r²SCAN gives Rh₉Ta₂Ti (No. 123) a real part of the dielectric function at 633 nm of 16 and an imaginary part of the dielectric constant at a wavelength of 633 nm of 48.
r²SCAN predicts that Rb₂NaC₂O₆ (No. 166) has a real part of the dielectric function at 633 nm of 1.1 and an imaginary part of the dielectric constant at a wavelength of 633 nm of 1.8.
r²SCAN gives Ru (P63/mmc) a real part of the dielectric function at 633 nm of -23 and an imaginary part of the dielectric constant at a wavelength of 633 nm of 48.
r²SCAN gives Ni₂Mg₂Ca₅ (No. 64) a real part of the dielectric function at 633 nm of -7.6 and an imaginary part of the dielectric constant at a wavelength of 633 nm of 10.
r²SCAN predicts that Nb₂TiC₃ (No. 12) has a real part of the dielectric function at 633 nm of 2.7 and an imaginary part of the dielectric constant at a wavelength of 633 nm of 9.8.
r²SCAN gives PtCaAs (No. 109) a real part of the dielectric function at 633 nm of 1.9 and an imaginary part of the dielectric constant at a wavelength of 633 nm of 16.
r2SCAN+rVV10 predicts that BiYLa (No. 139) has a real part of the dielectric function at 633 nm of 3.2 and an imaginary part of the dielectric constant at a wavelength of 633 nm of 13.
r²SCAN predicts that PdCa₂Ge₃ (No. 191) has a real part of the dielectric function at 633 nm of 10 and an imaginary part of the dielectric constant at a wavelength of 633 nm of 12.